Calculated properties

crystal, space group, system, method, remark, result, measured
PtScMg, "Pnma, #62", -, LDA, doubtful: it includes the strain energy of another functional's geometry, ΔHf -0.9 eV/atom, -
Ga3In3SSe5, "Cm, #8", "ultrathin sheet, 2L", r2SCAN+rVV10, doubtful, EA 4.2 eV, -
Ge4Se5O3, "P1, #1", -, r²SCAN, -, ΔHf -0.7 eV/atom, -
ZnTe, P6422, "Mg substituting for Zn, 1 in 12", HSE12s, -, computed maximum gap around the Fermi energy 1.505 eV; computed energy of the lowest unoccupied state relative to the highest occupied state 1.505 eV, "undoped ZnTe (zinc blende, F-43m): band gap = 2.25 eV"
RhKTe2, "R-3m, #166", "neutral interstitial O (O_i), 28-atom supercell, referenced to the pure elements", GGA-PBEsol, -, defect formation enthalpy ΔHf -1.9 eV, -
GaNb6Ge, "Pm-3, #200", -, HSE06, -, DOS near EF (about ±0.4 eV) 0.850 states/eV per atom, -
VWPd4, P4/mmm, -, GGA-PBEsol, -, bulk elastic modulus 226 GPa, -
Ni7Si, "Fm-3m, #225", -, GGA-PBEsol, "doubtful: the average over energy may be far from the value at the Fermi level itself, and can even change the other way", spin polarization near the Fermi level -33.04 %, -